{"formula": "rhombohedral InSe₃Y", "sg": "R3m, rhombohedral", "case": "2D sheet, 1-layer slab", "xc": "HISS", "computed E_g [eV]": 1.45}
{"formula": "rhombohedral BaMoO₃", "sg": "R3̄m, rhombohedral", "case": "neutral Mo vacancy (site 1 of 2), periodic cell with 30 atoms", "xc": "r²SCAN+D3(BJ)", "N(E) within ~0.4 eV of E_F [states/eV per atom]": 0.242, "spin polarisation in the vicinity of the Fermi level [%]": 73.93, "highest spin magnetic moment among all atomic sites [μB]": 0.973}
{"formula": "AlGaLaZn₂", "case": "(100)-oriented film, thickness ≈ 10 Å, indexed as {100} in the underlying tetragonal cell, Pb substituted for the outermost Al", "xc": "HSE06 hybrid DFT", "N(E) within ~0.2 eV of E_F [states/eV per atom]": 0.394}
{"formula": "InBi3Te4", "sg": "I4/mmm", "case": "neutral Te vacancy (next to 4 Bi and 2 In), 40-atom cell", "xc": "HSE06 hybrid DFT", "remark": "doubtful", "N(E) within ~0.4 eV of E_F [states/eV per atom]": 0.348}
{"formula": "BaSrBi", "sg": "P4/nmm", "xc": "r²SCAN+rVV10", "N(E) within ~0.4 eV of E_F [states/eV per atom]": 1.013}
{"formula": "triclinic C₈CrTa₄WZr₂", "sg": "P1̄, triclinic", "xc": "MACE-MPA-0 (machine-learned potential)", "shear modulus (VRH average) [GPa]": 188.8, "Hill Young's modulus E_H [GPa]": 471.9, "highest Gamma-point phonon wavenumber of the calculated cell [1/cm]": 691.9, "mixing energy relative to ZrCrTa₂C₄ and ZrWTa₂C₄ in the C2/m structure [meV atom⁻¹]": -8.203, "Poisson's ratio ν_H in the Hill approximation": 0.250, "polycrystalline P-wave velocity [km/s]": 7.033}
{"formula": "monoclinic Ga₃SSeTe", "sg": "Cm, monoclinic", "xc": "HISS+SOC", "computed E_g (direct) [eV]": 2.050, "harmonic mean of the directional hole effective masses [mₑ]": 0.391}
{"formula": "tetragonal K₂LaN₄Re", "sg": "I4̄, tetragonal", "xc": "r²SCAN+SOC", "computed E_g [eV]": 2.30}
{"formula": "monoclinic Pb₇S₃Se₄", "sg": "Cm, monoclinic", "case": "neutral antisite Se on the S sublattice (site 2 of 3), periodic cell with 42 atoms", "xc": "HISS", "computed largest gap near E_F [eV]": 0.919, "computed occupied-unoccupied gap [eV]": 0.919}
{"formula": "Mg3Zn2In", "sg": "P4/mmm", "xc": "HSE06 hybrid DFT", "N(E) within ~0.2 eV of E_F [states/eV per atom]": 0.302}
{"formula": "orthorhombic SbTeTi", "sg": "Immm, orthorhombic", "case": "(100) face, 11.1 Å slab", "xc": "HSE06 hybrid DFT", "workfunction [eV]": 4.37}
{"formula": "monoclinic Cs₄O₄Ru", "sg": "C2/m, monoclinic", "case": "(010) face, 9.9 Å slab", "xc": "r2SCAN meta-GGA", "magnetic moment per atom [μB/atom]": 0.22}
{"formula": "rhombohedral Al₂Pd₇Sr₃", "sg": "R3̄m, rhombohedral", "xc": "r2SCAN meta-GGA", "unit cell dimension a [Å]": 5.676, "lattice parameter c [Å]": 25.16, "crystal density [g/cm³]": 7.535, "mean nearest-neighbour (NN) spacing [Å]": 2.718, "shortest nearest-neighbor distance [Å]": 2.496}
{"formula": "perovskite calcium titanium trioxide", "sg": "Pnma, orthorhombic", "case": "Ta at the Ti position, site fraction 1/8", "xc": "r2SCAN meta-GGA", "remark": "doubtful", "total spin moment per cell [μB]": 0.422, "highest spin magnetic moment among all atomic sites [μB]": 0.066}
{"formula": "tetragonal ordered In₄.₅Ga₀.₅Sn", "sg": "P4/mmm, tetragonal", "case": "neutral Ga self-interstitial, 24-site supercell, all Δμ = 0 relative to the elemental phases", "xc": "r2SCAN meta-GGA", "remark": "doubtful: it includes the strain energy of another functional's geometry", "defect formation enthalpy ΔH_f [eV]": 0.37}
{"formula": "tetragonal Ir₄SiZn₃", "sg": "I4/mmm, tetragonal", "case": "neutral O interstitial, 32-site supercell, all Δμ = 0 relative to the elemental phases", "xc": "HSE06 hybrid DFT", "remark": "doubtful: it includes the strain energy of another functional's geometry", "defect formation enthalpy ΔH_f [eV]": 1.94}
{"formula": "cubic Al₁₂Cr", "sg": "Im3̄, cubic", "xc": "HSE06 hybrid DFT", "remark": "doubtful: it includes the strain energy of another functional's geometry", "formation energy per atom [eV/atom]": 0.01}
{"formula": "cubic columbium", "sg": "Im3̄m, cubic", "case": "Ba at a substitutional site, doped with 12.5% barium", "xc": "HSE06 hybrid DFT", "N(E) within ~0.4 eV of E_F [states/eV per atom]": 0.964}
{"formula": "monoclinic AgCNO", "sg": "P2₁/m, monoclinic", "case": "Li at the Ag position, doped with 12.5% lithium", "xc": "r²SCAN+D3(BJ)", "remark": "doubtful", "b-axis length [Å]": 6.227, "lattice parameter c [Å]": 5.401, "average distance from the dopant site to its 2 nearest neighbors [Å]": 1.989}
{"formula": "V2MoB4", "sg": "Immm", "xc": "HSE06 hybrid DFT", "N(E) within ~0.2 eV of E_F [states/eV per atom]": 0.299}
{"formula": "hexagonal HfMoN₃Zr", "sg": "P6₃mc, hexagonal", "case": "neutral N vacancy (next to 3 Hf and 3 Zr), periodic cell with 48 atoms", "xc": "r2SCAN meta-GGA", "N(E) within ~0.4 eV of E_F [states/eV per atom]": 0.506}
{"formula": "SrMg2PtGa", "sg": "I4mm", "case": "(100) surface, 6.6 Å film", "xc": "HISS+SOC", "remark": "doubtful: it includes the strain energy of another functional's geometry", "surface energy per unit area [J/m2]": 0.89}
{"formula": "tetragonal Co₂Pt", "sg": "I4/mmm, tetragonal", "case": "(110) face, 9.3 Å slab", "xc": "HISS", "remark": "doubtful: the cells may be in different spin or electronic states, so their differences needn't come from the stated change", "magnetic moment per atom [μB/atom]": 1.53}
{"formula": "orthorhombic Fe₃MnNi₃Pt", "sg": "Imm2, orthorhombic", "case": "Zn at the Ni position (site 2 of 3), doped with 8.33% zinc", "xc": "DFT (PBEsol)", "unit cell dimension a [Å]": 3.583, "b-axis length [Å]": 3.581, "lattice parameter c [Å]": 14.45, "average distance from the dopant site to its 12 nearest neighbors [Å]": 2.536, "relative change in volume per atom [%]": 0.945}
{"formula": "tetragonal NbO₆Pb₂Ti", "sg": "P4/mmm, tetragonal", "case": "Sb at the Pb position, site fraction 1/8", "xc": "r²SCAN+SOC", "N(E) within ~0.4 eV of E_F [states/eV per atom]": 0.371}
{"formula": "tetragonal C₃Hf₃N₂Nb₂", "sg": "I4/mmm, tetragonal", "xc": "DFT (PBEsol)", "formation energy per atom [eV/atom]": -1.22}
{"formula": "Ni4AuAl3", "sg": "P4/mmm", "case": "In substituting for Al (site 1 of 3), 1 in 12", "xc": "SG4", "substitution energy E_sub [eV]": 1.62}
{"formula": "tetragonal CuMgZr₄", "sg": "P4/mmm, tetragonal", "xc": "r2SCAN meta-GGA", "formation energy per atom [eV/atom]": -0.07}
{"formula": "tetragonal Ga₁₂Sc₃Zr", "sg": "P4/mmm, tetragonal", "case": "neutral Ga vacancy (site 3 of 5), periodic cell with 32 atoms", "xc": "r²SCAN+rVV10", "N(E) within ~0.4 eV of E_F [states/eV per atom]": 0.334}
{"formula": "orthorhombic ordered MgS₀.₂Se₀.₈", "sg": "Imm2, orthorhombic", "xc": "evGW0@r²SCAN", "computed E_g [eV]": 4.45}
{"formula": "TiRh4Zn2Ga", "sg": "P4/mmm", "case": "neutral Zn-on-Ga antisite, 32-atom cell", "xc": "DFT (PBEsol)", "N(E) within ~0.4 eV of E_F [states/eV per atom]": 0.279}
{"formula": "trigonal Ga₈RhSe₇", "sg": "P3̄m1, trigonal", "case": "dopants on mutually distant sites", "xc": "r2SCAN meta-GGA", "remark": "doubtful: it includes the strain energy of another functional's geometry", "pair interaction energy (negative = attractive) [eV]": -1.151}